SiH3SiH2SiH2 on NiSi(111) (Ni/Si termination) precovered by N,N′-diisopropylacetamidinate at 1.3 per nm², 1.54 nm² cell, iPr-amd: N,N'-diisopropylacetamidinate | optB88-vdW//rev-vdW-DF2 (remark: the same calculation in rev-vdW-DF2 missed its lab check on clean surfaces; the clean surface's cell may differ in width) | change in E_ads with respect to the pristine surface (positive = less strongly bound): 0.02 eV
unmodified iridium (111), ordered monolayer of the thiol C12H23F3S (R-SH → RS* + ½ H2, R = 12,12,12-trifluorododecyl), surface density 3.14 molecules per nm², 1 in each cell | BEEF-vdW on rev-vdW-DF2 geometries (remark: not checked against measurements) | Φ_bare: 5.72 eV
A-lanthana, (Hf_La + Hf_La) complex, most stable configuration of each charge state | HSE (remark: depends on the cell's size; not checked against measurements) | lowest principal value of the force dipole tensor at defect charge q = +2, Fermi level at the top of the valence band (positive when it dilates the crystal): -12.7 eV | P_2 (principal elastic dipole components ordered P_1 ≤ P_2 ≤ P_3, positive = expansive), q = +2, E_F = E_VBM: -11.1 eV | highest elastic dipole principal value for the defect with charge +2, Fermi level at the top of the valence band (expansion positive): 2.8 eV
SiO2/Si(001) interface (model 3), Si dangling bond (backed by three Si, a centre of the Pb family) with Al in place of the Si near the interface, depth in Si = 0.9 Å, relative to interface 1 | HSE (remark: one site in one model) | net spin magnetic moment in charge state 0: 0.00 μB | d_min of the Al atom (bond to Si, q = 0): 2.362 Å | IAO charge of the Al atom, charge state 0: 0.21 e